{"compound": "Au6AgSn8 intermetallic", "space_group": "R-3", "system": "(0001) face, film 12.5 angstroms in thickness", "method": "HISS", "calculated VBM–CBM gap [eV]": 0.00}
{"compound": "zirconium tantalum iridium silicide (ZrTaIr2Si2)", "space_group": "P21/m", "system": "scandium dopant on a tantalum site (ScTa), sublattice concentration 1/4", "method": "PET-OMat-S (machine-learned potential)", "ΔE_sub [eV]": -0.82}
{"compound": "zirconium titanium vanadium nitride (Zr2TiV3N8)", "space_group": "Cm", "method": "r2SCAN+D3(BJ)", "atomic volume [Å^3/atom]": 9.8}
{"compound": "Pt2AgB", "space_group": "P21/m", "system": "(110) surface, 12.5 Å film", "method": "HSEsol", "remark": "doubtful: it includes the strain energy of another functional's geometry", "surface energy σ [J m-2]": 1.64}
{"compound": "MgY2Cu2 intermetallic", "space_group": "P4/mbm", "method": "PET-OMAD-S (machine-learned potential)", "formation energy per atom [eV/atom]": -0.24}
{"compound": "Cd3PCl3", "space_group": "Pm", "system": "Li substituting for Cd (site 2 of 3), 1 in 12", "method": "HSE06", "calculated energy separation between the highest filled and lowest empty states [eV]": 0.000}
{"compound": "Hf4ZrC2N3(110) surface", "space_group": "I4mm", "system": "film 6.8 angstroms in thickness", "method": "HISS", "remark": "doubtful", "WF [eV]": 2.45}
{"compound": "Au8Ag3 intermetallic", "system": "thin film exposing the (100) face, ≈13-Å-thick layer, film plane {510} in the underlying cubic frame", "method": "HISS", "N(E) within ~0.2 eV of E_F [states/eV per atom]": 0.203}